self-diffusion in the ruthenium crystal lattice by RPBE (remark: the same calculation in r2SCAN missed its lab check) => E_f(V_Ru) 2.72 eV, ruthenium self-interstitial formation energy 8.12 eV
Ru self-diffusion along the coincidence interface of Ru(0001) with Ta-terminated WC-type TaN(0001), near-coincidence 16:13 cell, rotated through 13.9°, TaN layer under 2.2% and 2.2% in-plane strain by PBEsol (remark: the same calculation in r2SCAN missed its lab check; an idealized interface) => E_f(V_Ru) 1.55 eV, ruthenium self-interstitial formation energy 4.53 eV